According to r²SCAN ΔSCF, an oxygen–antimony defect pair (O_i–Sb_Ge) in diamond-cubic Ge (Fd-3m) (at the measured lattice, charge +1, atom: Sb with 4 Ge at 2.58 to 2.63 Å and 1 O at 2.89 Å, part of the defect) (remark: such values missed their lab check, which had only other elements; one k-point can split like atoms by about 0.3 eV) has a Sb 3d core-level binding energy shift relative to substitutional Sb on the Ge site in charge state +1 of -0.14 eV, an initial-state term of ΔE_B(Sb 3d) (reference: Sb on the Ge site, defect charge +1) of -0.14 eV and a final-state relaxation contribution to the Sb 3d BE shift (reference: Sb on the Ge sublattice at charge +1) of 0.00 eV.